{"compound": "Ti_i in amorphous HfSiO₄", "system": "defect charge +4, energetically preferred site of each cell, arithmetic mean over cells", "method": "r2SCAN", "remark": "this method missed its lab check; a learned potential made the glass", "dNN of Ti [angstrom]": 1.79}